Co8NiPt2 (space group Cm) by r2SCAN+rVV10 -> net magnetic moment μ 1.50 Bohr magnetons per atom
Cl4 Cr1 Rb2 (100) surface (space group No. 139), 12.4 Å thick film by hybrid DFT (HSE06) -> net magnetic moment μ 0.57 Bohr magnetons per atom
Pd7 Pt1 Ru1 (space group No. 44) by DFT-PBEsol (remark: doubtful) -> net magnetic moment μ 0.35 Bohr magnetons per atom
Br6 Cs2 Mn1, film with its surfaces parallel to the (111) planes, ~12 Å thick, indexed on the ordered crystal's axes by N12-SX -> net magnetic moment μ 0.33 Bohr magnetons per atom
Br1 Cu1 O2 (space group No. 166) by hybrid DFT (HSE06) -> net magnetic moment μ 0.41 Bohr magnetons per atom
Mn1 Sn1 (space group No. 191) by HISS -> net magnetic moment μ 1.87 Bohr magnetons per atom
Br2 Cl4 Rb2 Ru1 (100) surface (space group No. 139), 7.1 Å thick film by DFT-PBEsol -> net magnetic moment μ 0.22 Bohr magnetons per atom
Co1 Fe5 Pt4 (space group No. 47) by PBEsol+SOC -> net magnetic moment μ 1.67 Bohr magnetons per atom
Al3 Mn2 Ni1 (101) surface (space group No. 123), 8.0 Å thick film by DFT (LDA) -> net magnetic moment μ 0.87 Bohr magnetons per atom
Al1 Co8 (space group No. 139) by r2SCAN+rVV10 -> net magnetic moment μ 1.54 Bohr magnetons per atom
Co2 Ni2 Ru1 (100) surface (space group No. 12), 3.6 Å thick film by hybrid DFT (HSE06) -> net magnetic moment μ 1.65 Bohr magnetons per atom
Co5 Cu3 Ni4 (space group No. 8) by DFT-PBEsol (remark: doubtful: a reported test of magnetic order or of stability may not show what is said of it) -> net magnetic moment μ 0.86 Bohr magnetons per atom
Fe1 Ni3 (0001) surface (space group No. 194), 4.0 Å thick film by DFT (r2SCAN) (remark: doubtful) -> net magnetic moment μ 1.37 Bohr magnetons per atom
Ru2Co2NiAl5 (space group R-3m), (11-20) surface, 4.1 Å film by DFT (r2SCAN) -> net magnetic moment μ 0.33 Bohr magnetons per atom
Fe6GaGe (space group Fm-3m) by LDA (VWN) -> net magnetic moment μ 1.66 Bohr magnetons per atom
Fe1 Pd1 Pt4 (110) surface (space group No. 123), 7.7 Å thick film by DFT (r2SCAN) -> net magnetic moment μ 0.77 Bohr magnetons per atom